Relaxed structures from a DFT study of Nb on Si's site at the C core of the 30° Shockley partial in SiC (F-43m)

They can include metastable forms and reference structures, such as a clean host or a free molecule. Learned potentials proposed many of the starting structures, and made any amorphous part.

The defect in the dipole's cell (C288NbSi287, charge +1), relaxed in r2SCAN:
576
Lattice="16.4965 -15.1155 0.7512 15.6266 15.1155 -0.6638 0 0 12.3218" pbc="T T T"
C 9.607 7.231 -0.272
Si 20.344 5.345 -0.167
C 20.323 7.225 -0.172
Si 11.408 7.856 -0.189
Si 22.093 7.857 -0.228
C 11.424 9.748 -0.168
C 16.858 2.196 -0.051
Si 13.286 2.826 -0.085
Si 18.622 2.83 -0.078
C 13.228 4.71 -0.14
C 18.575 4.713 -0.123
Si 15.011 5.338 -0.12
C 14.989 7.223 -0.132
Si 16.77 7.849 -0.128
C 16.771 9.734 -0.105
Si 13.221 10.371 -0.108
Si 18.547 10.357 -0.124
C 18.564 12.242 -0.075
Si 16.941 0.31 0.035
C 13.268 12.261 -0.038
Si 15.066 12.896 -0.021
C 9.976 -0.362 0.132
C 15.178 -0.321 0.057
Si 11.675 0.296 0.054
C 13.504 -2.838 0.172
Si 9.991 -2.262 0.239
Si 20.633 -2.186 0.179
C 22.517 -5.324 0.313
C 24.322 -2.759 0.333
Si 8.253 -4.819 0.369
Si 24.314 -4.676 0.385
C 8.273 -2.994 0.366
C 6.464 -5.393 0.453
Si 4.698 -2.248 0.54
C 4.717 -0.352 0.637
Si 26.15 -2.172 0.652
Si 3.03 0.312 0.73
C 31.681 -0.323 0.839
Si 29.926 0.316 0.893
C 3.198 2.209 0.888
Si 4.992 2.824 0.925
C 26.304 -0.286 0.953
C 5.086 4.717 1.042
Si 26.523 2.893 1.135
Si 6.878 5.359 1.15
C 26.545 4.765 1.168
Si 8.709 7.884 1.237
C 7.359 -0.498 1.263
C 8.812 2.143 1.293
C 24.752 2.347 1.257
C 10.534 4.708 1.329
Si 22.996 5.387 1.287
C 22.984 7.255 1.295
Si 10.61 2.825 1.399
Si 21.274 2.845 1.402
C 15.907 4.71 1.428
C 21.237 4.728 1.365
Si 12.33 5.341 1.382
Si 17.683 5.339 1.417
C 12.309 7.228 1.366
C 17.66 7.222 1.407
Si 19.435 7.848 1.379
Si 14.099 7.854 1.405
C 14.107 9.742 1.432
C 19.431 9.729 1.398
Si 15.894 10.368 1.446
C 23.089 -0.309 1.491
C 14.188 2.194 1.478
C 19.518 2.205 1.467
Si 15.96 2.825 1.477
C 15.933 12.258 1.507
Si 17.718 12.89 1.494
C 12.529 -0.328 1.63
C 17.847 -0.318 1.587
Si 9.008 0.229 1.6
Si 14.287 0.307 1.59
Si 19.603 0.321 1.553
Si 24.728 0.529 1.591
C 14.398 -12.904 1.689
Si 16.177 -12.273 1.665
C 16.229 -10.383 1.727
Si 18.011 -9.753 1.735
Si 16.221 -4.72 1.74
C 16.175 -2.835 1.692
Si 12.614 -2.215 1.713
Si 17.944 -2.203 1.686
Si 12.69 -9.738 1.778
C 12.692 -7.858 1.798
C 18.031 -7.864 1.762
Si 14.465 -7.233 1.765
Si 19.815 -7.234 1.795
C 14.447 -5.349 1.755
C 19.811 -5.345 1.779
Si 10.89 -4.741 1.82
Si 21.596 -4.706 1.827
C 10.858 -2.857 1.788
C 21.557 -2.82 1.764
Si 7.356 -2.312 1.846
Si 23.335 -2.156 1.785
C 23.406 -7.863 1.905
Si 9.137 -7.251 1.897
C 9.126 -5.381 1.911
C 25.22 -5.326 1.963
Si 5.576 -4.769 2.008
C 5.587 -2.894 2.035
Si 27.028 -4.722 2.111
Si 5.751 0.233 2.092
C 27.066 -2.832 2.187
Si 28.884 -2.215 2.261
C 2.186 -0.328 2.271
Si 0.436 0.313 2.323
C 29.03 -0.322 2.413
C 5.843 2.112 2.447
Si 27.296 0.324 2.502
C 27.378 2.224 2.645
C 7.821 4.784 2.735
Si 25.661 5.384 2.731
Si 23.892 2.947 2.825
C 23.878 4.8 2.815
Si 9.646 5.356 2.841
C 9.62 7.247 2.809
C 22.165 2.225 2.942
Nb 7.766 2.74 2.879
C 13.226 4.707 2.942
Si 20.346 5.348 2.913
C 14.991 7.224 2.949
C 20.325 7.229 2.908
Si 11.417 7.867 2.893
Si 22.096 7.864 2.852
C 11.425 9.757 2.913
Si 22.225 0.333 3.042
C 11.499 2.18 2.98
C 16.861 2.197 3.028
Si 13.286 2.819 2.999
Si 18.624 2.831 3.002
C 18.577 4.715 2.957
Si 15.012 5.337 2.961
Si 16.773 7.851 2.953
C 16.778 9.739 2.976
Si 13.221 10.375 2.974
Si 18.559 10.363 2.957
C 13.261 12.265 3.045
C 18.599 12.256 3.006
C 15.195 -0.322 3.134
C 20.487 -0.309 3.121
Si 11.599 0.294 3.147
Si 16.95 0.311 3.114
Si 15.057 12.897 3.063
C 17.051 -12.906 3.196
Si 18.838 -12.275 3.2
Si 15.275 -2.208 3.221
C 9.8 -0.356 3.24
Si 13.526 -12.266 3.25
C 13.567 -10.377 3.302
C 18.901 -10.385 3.276
Si 20.69 -9.756 3.326
Si 15.344 -9.75 3.278
C 15.355 -7.862 3.301
C 20.719 -7.863 3.35
Si 17.134 -7.234 3.299
C 11.788 -5.36 3.345
C 17.121 -5.347 3.288
Si 13.554 -4.726 3.297
Si 18.901 -4.717 3.303
C 13.514 -2.842 3.252
C 18.855 -2.832 3.251
Si 9.95 -2.237 3.325
Si 20.63 -2.192 3.265
C 10.033 -7.867 3.41
Si 11.803 -7.239 3.351
Si 22.51 -7.227 3.425
C 22.521 -5.325 3.396
C 24.332 -2.748 3.41
C 6.456 -5.375 3.534
Si 8.219 -4.743 3.455
Si 24.318 -4.672 3.466
C 8.181 -2.821 3.457
Si 4.764 -2.255 3.625
Si 26.18 -2.184 3.73
C 4.942 -0.36 3.712
Si 3.137 0.295 3.803
C 31.654 -0.323 3.927
C 26.42 -0.318 4.045
Si 29.904 0.317 3.985
Si 24.775 0.528 3.957
C 3.239 2.195 3.982
Si 5.027 2.814 4.05
C 5.103 4.71 4.12
Si 26.537 2.901 4.221
C 24.782 2.341 4.342
C 26.551 4.77 4.25
Si 6.894 5.35 4.281
Si 8.714 7.884 4.323
C 10.527 4.69 4.415
C 21.235 4.729 4.446
Si 22.994 5.389 4.373
C 12.307 7.224 4.446
C 22.983 7.256 4.376
C 8.86 2.059 4.544
C 19.514 2.205 4.548
Si 10.612 2.791 4.508
Si 21.27 2.846 4.485
C 15.909 4.71 4.509
Si 12.325 5.334 4.467
Si 17.683 5.339 4.498
C 17.66 7.222 4.488
Si 19.434 7.847 4.46
Si 14.098 7.852 4.486
C 14.108 9.741 4.511
C 19.43 9.727 4.483
Si 15.895 10.368 4.526
C 23.198 -0.273 4.597
Si 19.591 0.321 4.643
C 14.192 2.194 4.559
Si 15.963 2.825 4.557
C 15.935 12.258 4.582
Si 17.721 12.892 4.567
Si 16.173 -12.271 4.749
C 12.538 -0.331 4.68
C 17.839 -0.318 4.672
Si 14.292 0.306 4.653
C 14.392 -12.903 4.772
C 16.227 -10.381 4.808
Si 18.01 -9.75 4.818
C 18.031 -7.861 4.842
Si 14.465 -7.232 4.847
C 14.447 -5.348 4.838
Si 16.22 -4.72 4.822
C 10.86 -2.865 4.846
C 16.173 -2.835 4.775
C 21.574 -2.807 4.844
Si 12.615 -2.219 4.782
Si 17.941 -2.202 4.769
Si 12.693 -9.735 4.86
C 12.693 -7.856 4.881
Si 19.817 -7.231 4.878
C 19.815 -5.34 4.86
Si 10.891 -4.746 4.888
Si 21.602 -4.699 4.909
Si 23.364 -2.138 4.873
Si 8.966 0.21 4.881
C 23.414 -7.871 4.998
Si 9.137 -7.254 4.959
C 9.127 -5.386 4.957
C 25.22 -5.326 5.045
Si 5.574 -4.774 5.102
Si 7.34 -2.308 5.109
Si 27.027 -4.723 5.198
C 5.579 -2.904 5.151
C 27.061 -2.833 5.281
C 2.199 -0.326 5.318
Si 28.877 -2.209 5.35
Si 0.445 0.313 5.38
Si 5.727 0.276 5.361
C 29.005 -0.316 5.516
Si 27.249 0.336 5.603
C 5.972 2.172 5.576
C 7.35 -0.498 5.694
C 27.377 2.229 5.731
C 7.813 4.665 5.843
Si 25.656 5.386 5.811
Si 7.817 2.748 5.919
Si 23.896 2.906 5.894
C 23.881 4.778 5.89
Si 9.614 5.325 5.926
C 9.61 7.229 5.888
Si 22.093 7.856 5.933
C 22.162 2.226 6.017
C 13.23 4.71 6.024
C 18.575 4.713 6.038
Si 15.012 5.339 6.042
Si 20.344 5.345 5.995
C 14.99 7.224 6.03
C 20.323 7.224 5.989
Si 16.771 7.85 6.033
Si 11.409 7.856 5.974
C 11.425 9.748 5.993
Si 18.55 10.359 6.037
Si 22.259 0.344 6.104
C 11.531 2.181 6.074
C 16.858 2.196 6.111
Si 13.297 2.825 6.086
Si 18.622 2.83 6.084
C 16.773 9.736 6.057
Si 13.222 10.371 6.053
C 18.57 12.246 6.088
C 13.268 12.261 6.123
Si 15.066 12.897 6.141
C 15.179 -0.321 6.219
C 20.504 -0.303 6.184
Si 11.685 0.291 6.223
Si 16.941 0.311 6.196
C 17.057 -12.906 6.272
Si 13.525 -12.267 6.334
Si 18.846 -12.275 6.286
C 13.503 -2.838 6.334
C 18.858 -2.83 6.329
Si 15.269 -2.206 6.302
Si 20.633 -2.186 6.341
C 9.997 -0.389 6.316
C 13.567 -10.377 6.384
C 18.905 -10.384 6.352
Si 20.696 -9.762 6.412
Si 15.344 -9.749 6.359
C 15.355 -7.862 6.382
C 20.721 -7.867 6.429
Si 11.798 -7.235 6.432
Si 17.134 -7.233 6.38
C 11.779 -5.354 6.428
C 17.122 -5.346 6.368
Si 13.549 -4.723 6.379
Si 18.902 -4.716 6.383
Si 9.998 -2.273 6.409
C 10.024 -7.855 6.491
Si 22.511 -7.23 6.513
C 22.519 -5.328 6.478
Si 8.255 -4.823 6.531
Si 24.315 -4.677 6.549
C 8.277 -3.001 6.529
C 24.322 -2.759 6.494
C 6.464 -5.394 6.615
Si 4.706 -2.239 6.708
Si 26.15 -2.172 6.813
C 4.739 -0.338 6.812
Si 3.048 0.315 6.898
C 31.682 -0.323 7.001
C 26.303 -0.286 7.114
Si 29.926 0.317 7.055
C 3.24 2.209 7.063
Si 5.057 2.822 7.124
C 5.099 4.713 7.208
Si 26.522 2.894 7.296
C 26.545 4.765 7.329
Si 6.902 5.323 7.347
C 7.372 -0.507 7.429
C 24.752 2.347 7.417
Si 22.996 5.386 7.448
Si 8.71 7.876 7.402
C 8.796 2.139 7.51
C 10.529 4.699 7.493
C 21.237 4.728 7.526
Si 12.321 5.335 7.546
C 12.306 7.224 7.527
C 22.985 7.254 7.456
Si 19.435 7.848 7.54
C 14.193 2.194 7.647
C 19.519 2.205 7.628
Si 10.581 2.809 7.563
Si 15.962 2.825 7.641
Si 21.274 2.845 7.563
C 15.908 4.71 7.591
Si 17.682 5.339 7.579
C 17.66 7.223 7.569
Si 14.096 7.852 7.567
C 14.107 9.741 7.593
C 19.432 9.729 7.56
Si 15.893 10.368 7.608
C 17.847 -0.318 7.748
C 23.088 -0.31 7.652
Si 19.603 0.321 7.714
C 15.933 12.258 7.668
Si 17.719 12.892 7.655
Si 16.179 -12.272 7.829
Si 17.944 -2.202 7.847
C 12.535 -0.328 7.798
Si 9.007 0.256 7.757
Si 14.29 0.307 7.755
Si 24.728 0.529 7.752
C 14.399 -12.903 7.851
C 16.229 -10.382 7.888
Si 18.012 -9.752 7.898
Si 12.689 -9.738 7.939
C 18.03 -7.863 7.922
Si 14.464 -7.232 7.926
C 14.447 -5.348 7.916
C 19.81 -5.345 7.94
Si 16.22 -4.719 7.9
C 16.175 -2.834 7.853
C 21.557 -2.821 7.925
Si 12.616 -2.215 7.878
Si 23.334 -2.157 7.946
C 12.691 -7.858 7.959
Si 19.815 -7.234 7.957
Si 10.891 -4.743 7.985
Si 21.596 -4.707 7.989
C 10.862 -2.862 7.957
Si 7.36 -2.311 8.008
C 23.416 -7.885 8.075
Si 9.137 -7.252 8.059
C 9.127 -5.383 8.074
C 25.22 -5.331 8.124
Si 5.577 -4.768 8.169
C 5.59 -2.894 8.198
Si 27.027 -4.725 8.273
C 27.066 -2.834 8.348
Si 5.797 0.268 8.271
Si 28.883 -2.216 8.422
C 2.189 -0.327 8.431
Si 0.439 0.314 8.482
C 29.029 -0.323 8.573
Si 27.295 0.324 8.663
C 5.989 2.153 8.654
C 27.376 2.224 8.805
C 7.812 4.665 8.924
Si 25.661 5.384 8.893
Si 7.812 2.748 8.951
Si 23.892 2.947 8.986
C 23.878 4.799 8.976
Si 9.609 5.323 9.003
C 9.608 7.228 8.969
Si 22.096 7.864 9.013
C 11.487 2.181 9.143
C 22.165 2.224 9.103
C 13.222 4.705 9.103
C 18.577 4.715 9.118
Si 15.008 5.336 9.122
Si 20.346 5.348 9.074
C 14.989 7.223 9.11
C 20.326 7.229 9.069
Si 11.406 7.856 9.053
Si 16.772 7.85 9.113
C 16.778 9.739 9.137
C 11.421 9.75 9.074
Si 13.217 10.371 9.135
Si 18.559 10.364 9.117
Si 22.225 0.333 9.203
C 16.862 2.197 9.191
Si 13.275 2.819 9.161
Si 18.625 2.831 9.164
C 13.259 12.262 9.206
C 18.6 12.257 9.166
Si 15.055 12.896 9.222
C 15.197 -0.322 9.298
C 20.487 -0.309 9.281
Si 11.592 0.299 9.309
Si 16.951 0.311 9.276
C 17.057 -12.905 9.355
Si 13.525 -12.266 9.41
Si 18.85 -12.274 9.362
C 18.903 -10.383 9.436
Si 15.343 -9.749 9.438
C 17.12 -5.346 9.448
C 13.515 -2.842 9.415
C 18.855 -2.831 9.411
Si 15.276 -2.208 9.383
Si 20.629 -2.191 9.425
C 9.794 -0.345 9.398
C 13.566 -10.377 9.462
Si 20.695 -9.759 9.489
C 15.354 -7.861 9.461
C 20.72 -7.864 9.509
Si 11.803 -7.239 9.513
Si 17.133 -7.233 9.459
C 11.789 -5.361 9.508
Si 13.555 -4.726 9.459
Si 18.9 -4.717 9.463
Si 9.947 -2.226 9.486
C 10.033 -7.867 9.572
Si 22.513 -7.233 9.586
C 22.521 -5.327 9.556
Si 8.219 -4.741 9.617
Si 24.318 -4.675 9.626
C 8.181 -2.82 9.619
C 24.331 -2.75 9.57
C 6.457 -5.376 9.695
Si 4.766 -2.248 9.782
Si 26.179 -2.185 9.891
C 4.945 -0.351 9.869
Si 3.14 0.3 9.96
C 31.652 -0.324 10.085
Si 29.903 0.317 10.144
Si 24.775 0.527 10.117
C 3.252 2.197 10.137
C 26.42 -0.319 10.206
Si 5.057 2.813 10.188
C 5.099 4.711 10.281
Si 26.537 2.901 10.382
C 26.551 4.77 10.411
Si 6.897 5.331 10.412
C 24.782 2.341 10.503
Si 22.994 5.39 10.535
C 22.984 7.256 10.537
Si 8.707 7.878 10.479
C 8.747 2.128 10.592
Si 10.555 2.798 10.643
Si 21.271 2.847 10.646
C 10.518 4.692 10.575
C 21.236 4.729 10.607
Si 12.316 5.331 10.625
C 12.303 7.221 10.607
C 17.659 7.221 10.649
Si 14.095 7.85 10.646
Si 19.434 7.846 10.621
C 19.429 9.727 10.643
C 14.188 2.193 10.718
C 19.515 2.205 10.709
Si 15.961 2.825 10.717
C 15.908 4.709 10.669
Si 17.682 5.338 10.658
C 14.106 9.739 10.671
Si 15.893 10.367 10.686
C 15.933 12.257 10.742
Si 17.718 12.891 10.724
C 12.535 -0.329 10.841
C 17.84 -0.318 10.833
C 23.198 -0.273 10.758
Si 14.29 0.307 10.814
Si 19.592 0.321 10.804
C 14.39 -12.903 10.93
Si 16.171 -12.27 10.904
C 16.174 -2.835 10.937
Si 12.614 -2.216 10.943
Si 17.942 -2.203 10.93
C 16.225 -10.38 10.967
Si 12.693 -9.736 11.021
Si 18.009 -9.748 10.975
C 12.693 -7.856 11.042
C 18.029 -7.859 11.001
Si 14.465 -7.232 11.008
Si 19.816 -7.23 11.035
C 14.448 -5.348 11
C 19.814 -5.339 11.02
Si 10.891 -4.743 11.049
Si 16.221 -4.72 10.983
C 10.858 -2.859 11.007
C 21.573 -2.806 11.003
Si 23.364 -2.138 11.033
Si 8.927 0.259 10.999
Si 9.137 -7.252 11.12
C 9.127 -5.384 11.119
Si 21.602 -4.698 11.066
C 23.413 -7.88 11.152
C 25.218 -5.329 11.205
Si 5.574 -4.774 11.261
C 5.577 -2.904 11.309
Si 7.336 -2.301 11.266
Si 27.025 -4.725 11.358
C 27.061 -2.834 11.442
Si 28.877 -2.21 11.51
C 2.193 -0.326 11.472
Si 0.441 0.313 11.536
Si 5.713 0.282 11.517
C 29.005 -0.316 11.677
C 5.937 2.177 11.749
C 7.337 -0.487 11.849
Si 27.249 0.336 11.763
C 27.377 2.229 11.891
Si 7.757 2.784 12.003
C 7.8 4.684 11.999
Si 25.657 5.386 11.972
Si 23.897 2.906 12.055
C 23.881 4.778 12.051
Si 9.607 5.329 12.08
C 11.507 2.185 12.216
C 22.162 2.226 12.178
C 20.505 -0.303 12.345
Si 22.26 0.344 12.265
C 17.048 -12.906 12.425
Si 18.834 -12.273 12.427
Si 13.525 -12.267 12.494
C 13.567 -10.378 12.544
C 18.899 -10.383 12.508
Si 15.344 -9.75 12.519
C 15.356 -7.862 12.542
Si 17.134 -7.233 12.54
C 17.123 -5.346 12.529
Si 13.549 -4.723 12.539
Si 18.903 -4.716 12.544
C 18.859 -2.83 12.49
Si 15.269 -2.207 12.463
Si 20.689 -9.758 12.559
C 20.718 -7.863 12.587
Si 11.799 -7.234 12.593
C 11.779 -5.353 12.587
C 10.024 -7.854 12.652
Si 22.507 -7.225 12.659
